- monoclinic TiAs2Te6 (C2/m): r2SCAN+rVV10 L* value 76, color coordinate a* 0.00, CIELAB yellow-blue coordinate b* -9, C* 9